{"compound": "CdTe (cadmium telluride)", "space_group": "F-43m, cubic", "system": "under [111] uniaxial tensile stress", "method": "DFT (PBEsol)", "remark": "the same calculation in r2SCAN missed its lab check", "ideal tensile strength (first maximum of the true stress) [GPa]": 7.03}
{"compound": "Ge (germanium)", "space_group": "Fd-3m, cubic", "system": "pulled along [111] under a steady isostatic pressure of 8 GPa, otherwise free to deform, stress and strain zeroed after pressurization", "method": "RPBE", "remark": "not checked against measurements", "ideal tensile strength (first maximum of the true stress) [GPa]": 17.4, "engineering strain at the peak of the tensile stress–strain curve [%]": 20}
{"compound": "GaAs (gallium arsenide)", "space_group": "F-43m, cubic", "system": "tensile axis [100], superimposed isotropic tension held at 2 GPa, remaining stresses relaxed, with the hydrostatically expanded crystal as the stress and strain reference", "method": "HSE06 on r²SCAN geometries", "remark": "not checked against measurements; a rough estimate, from a coarse k-mesh", "ideal tensile strength estimated at the r2SCAN peak strain [GPa]": 20.5}
{"compound": "interstitial C at the Σ9 (114)[1-10] symmetric tilt grain boundary in bcc W", "system": "one C atom per 0.21 nm² of boundary, pulled along its normal at 0 K with the lateral lattice held, 34-site bicrystal 4.5 Å across at its narrowest with boundaries 13 Å apart", "method": "DFT (PBEsol)", "remark": "not checked against measurements; usually a few % past an instability", "theoretical strength σth (maximum normal stress in tension) [GPa]": 42.8}
{"compound": "Ir (iridium)", "space_group": "Fm-3m, cubic", "system": "tensile axis [111], superimposed isotropic tension held at 2 GPa, remaining stresses relaxed, with the hydrostatically expanded crystal as the stress and strain reference", "method": "RPBE", "remark": "not checked against measurements; in r2SCAN an instability sets in before the peak", "ideal tensile strength (first maximum of the true stress) [GPa]": 42.3, "engineering strain at the peak of the tensile stress–strain curve [%]": 17.5}
{"compound": "InAs (indium arsenide)", "space_group": "F-43m, cubic", "system": "under [111] uniaxial tensile stress", "method": "RPBE", "remark": "the same calculation in r2SCAN missed its lab check", "ideal tensile strength (first maximum of the true stress) [GPa]": 7.35}
{"compound": "Si (silicon)", "space_group": "Fd-3m, cubic", "system": "ordered substitutional alloy with Ti occupying 1/16 of the Si sites, Si15Ti (F-43m), uncharged cell, stretched in the [111] direction with all other strains free to relax", "method": "RPBE", "remark": "not checked against measurements; earlier instabilities weren't tested", "ideal tensile strength (first maximum of the true stress) [GPa]": 15.5, "engineering strain at the peak of the tensile stress–strain curve [%]": 17.5, "Δσ_ideal/σ_ideal(pure host) [%]": -15.8}
{"compound": "AlN (aluminum nitride)", "space_group": "P6_3mc, hexagonal", "system": "wurtzite phase, tensile loading in the [0001] direction under 4 GPa constant confining pressure, remaining stresses relaxed, stress and strain measured from the hydrostatically compressed state", "method": "DFT (r2SCAN)", "remark": "not checked against measurements", "ideal tensile strength (first maximum of the true stress) [GPa]": 47.6, "engineering strain at the peak of the tensile stress–strain curve [%]": 17.5}
{"compound": "GaN (gallium nitride)", "space_group": "P6_3mc, hexagonal", "system": "ordered substitutional alloy with Al occupying 1/2 of the Ga sites, wurtzite phase, neutral GaAlN2 cell with P3m1 symmetry, Al ordered in complete (0001) layers, under uniaxial tensile stress along [0001]", "method": "RPBE", "remark": "not checked against measurements; earlier instabilities weren't tested", "ideal tensile strength (first maximum of the true stress) [GPa]": 30.3, "engineering strain at the peak of the tensile stress–strain curve [%]": 13.5, "Δσ_ideal/σ_ideal(pure host) [%]": 16.2}
{"compound": "Al (aluminum)", "space_group": "Fm-3m, cubic", "system": "tensile axis [111], superimposed isotropic tension held at 2 GPa, remaining stresses relaxed, with the hydrostatically expanded crystal as the stress and strain reference", "method": "DFT (r2SCAN)", "remark": "not checked against measurements; in r2SCAN an instability sets in before the peak", "ideal tensile strength (first maximum of the true stress) [GPa]": 10.5, "engineering strain at the peak of the tensile stress–strain curve [%]": 22.5}
{"compound": "C_i at the Σ3(111)[1-10] STGB in bcc Mo", "system": "30-site bicrystal (narrowest width 4.5 Å, GBs 14 Å apart) with one C per 0.17 nm² of GB, stretched normal to the GB plane at 0 K with the lateral cell vectors frozen", "method": "DFT (r2SCAN)", "remark": "not checked against measurements; a rearranged structure's, as it gave way in part first, so it may depend much on the loading steps; usually a few % past an instability", "theoretical strength σth (maximum normal stress in tension) [GPa]": 38.6}
{"compound": "AuAl2 (purple plague)", "space_group": "Fm-3m, cubic", "system": "cubic fluorite phase, [111] tensile loading, zero lateral and shear stresses", "method": "RPBE", "remark": "the same calculation in r2SCAN missed its lab check", "ideal tensile strength (first maximum of the true stress) [GPa]": 13.1}
{"compound": "the Σ5 (310)[001] symmetric tilt grain boundary in fcc Cu", "system": "pulled along its normal at 0 K with the lateral lattice held, 40-site bicrystal 3.6 Å across at its narrowest with boundaries 12 Å apart, 450 eV cutoff", "method": "DFT (r2SCAN)", "remark": "not checked against measurements; usually a few % past an instability", "theoretical strength σth (maximum normal stress in tension) [GPa]": 17.5}
{"compound": "TiSi2 (titanium disilicide)", "space_group": "Fddd, orthorhombic", "system": "C54 crystal, b axis shortest and c longest, stretched parallel to [101], all but the axial stress relaxed", "method": "RPBE", "remark": "the same calculation in r2SCAN missed its lab check", "ideal tensile strength (first maximum of the true stress) [GPa]": 20.0}
{"compound": "NiAl (nickel monoaluminide)", "space_group": "Pm-3m, cubic", "system": "under [100] uniaxial tensile stress", "method": "DFT (r2SCAN)", "remark": "this method missed its lab check; in r2SCAN an instability sets in before the peak", "ideal tensile strength (first maximum of the true stress) [GPa]": 44.6, "ratio of theoretical strength to Young's modulus (σth/E)": 0.380}
{"compound": "RuAl (ruthenium aluminide)", "space_group": "Pm-3m, cubic", "system": "under [100] uniaxial tensile stress", "method": "DFT (r2SCAN)", "remark": "this method missed its lab check", "ideal tensile strength (first maximum of the true stress) [GPa]": 26.5, "ratio of theoretical strength to Young's modulus (σth/E)": 0.109}